{"formula": "amorphous HfO2 with a surface OH density of 6.7 nm⁻²", "case": "band of the bend of OH bonded to two Hf (the 3rd highest in wavenumber of 5 such; one mode per cell) at the reacting site before the step O-H* + MoO2Cl2 → O-MoO2Cl* + HCl, in-plane cell area of 1.2 nm²", "xc": "GGA-PBEsol", "remark": "such values missed their lab check in r2SCAN+rVV10; one small patch, and a learned potential made the glass", "wave number (harmonic) [cm-1]": 726}
{"formula": "bare Al(111)", "case": "ordered monolayer of the phosphonic acid C12H24F3O3P (R-PO(OH)2 → RPO3H* + ½ H2, R = 12,12,12-trifluorododecyl), 3.63 molecules per nm², 1 per cell", "xc": "optB88-vdW on rev-vdW-DF2 geometries", "remark": "not checked against measurements; noisy by about 0.05 eV", "work function of the bare surface [eV]": 4.23}
{"formula": "CHCCHCHO on Rh(100)", "xc": "r²SCAN+rVV10//rev-vdW-DF2", "remark": "the same calculation in rev-vdW-DF2 missed its lab check", "formation energy E_f with respect to gaseous CH4, H2O and H2 [eV]": 3.75}
{"formula": "amorphous oxide of Ga and Zn in the atomic ratio 1:2", "case": "O atom (bonded to 4 Zn at 1.94 to 2.05 Å), defect-free, melt-quenched sample 7", "xc": "LAK on r²SCAN geometries", "remark": "such values missed their lab check; a learned potential made the glass; the sign means little, as η is near 1", "¹⁷O quadrupole coupling C_Q (eQV_zz/h) [MHz]": -2.88}